Computed values

formula  system  method  remark  result
Al0.75Sc0.25N (wurtzite), Zn content 8.33% and Si content 8.33% of cation sites  zero stress, one Al28Sc12Si4Zn4N48 special quasirandom structure (SQS), single-domain  r2SCAN+rVV10  not checked against measurements  elastic constant C11 322 GPa; elastic constant C12 148 GPa; elastic constant C13 127 GPa; elastic constant C33 256 GPa; elastic constant C44 99 GPa
polar orthorhombic (Pca21) Hf0.5Zr0.5O2 with Zn on 3.12% of the cation sites and compensating vacancies on 1.56% of the O sites  (001) film at +2% biaxial strain, one quasi-random Zr16Hf15ZnO63 cell, single domain, axis 1 the long one and 3 along the polarization as counted from fluorite  PBEsol  not checked against measurements  elastic constant C11 248 GPa; elastic constant C22 345 GPa; elastic constant C33 339 GPa; elastic constant C23 108 GPa; elastic constant C13 77 GPa; elastic constant C12 77 GPa
wurtzite-type ZnO with calcium substituted on 33.3% of the cation sites  zero stress, one Zn32Ca16O48 special quasirandom structure (SQS), single-domain  HSE06  not checked against measurements  elastic constant C11 165 GPa; elastic constant C12 103 GPa; elastic constant C13 93 GPa; elastic constant C33 121 GPa; elastic constant C44 38 GPa
polar Pca2₁ phase of Hf0.5Zr0.5O2 with 3.12 cat.% Be and compensating vacancies on 1.56% of O sites  ε_biax = +2%, (111) film, one Zr16Hf15BeO63 SQS, monodomain, axes: 1 long, 3 along P (P = 0 in fluorite)  LDA  not checked against measurements  elastic constant C11 330 GPa; elastic constant C22 384 GPa; elastic constant C33 374 GPa; elastic constant C23 123 GPa; elastic constant C13 100 GPa; elastic constant C12 127 GPa